K₂AgF₄ (potassium silver fluoride) (Cmmm, No. 65) by PBE (remark: doubtful: the average over energy may be far from the value at the Fermi level itself, and can even change the other way) => density of states N(E) averaged over approximately EF ± 0.2 eV 0.723 states/eV per atom
Ga2AlAs3 (Imm2), -1% biaxial strain in the (001) plane by GFN1-xTB (tight binding) (remark: without LO-TO splitting) => top zone-centre optical mode 332 cm^-1
BaPbTi2O6 (Amm2), at 3 GPa by PET-OMat-S (machine-learned potential) => average volume per atom 13 A^3/atom
diamond-cubic Ge by PET-OMat-S (machine-learned potential) => compression modulus 56 GPa [lab value: bulk modulus = 75.2 GPa (single crystal, 298 K, from single-crystal stiffnesses)]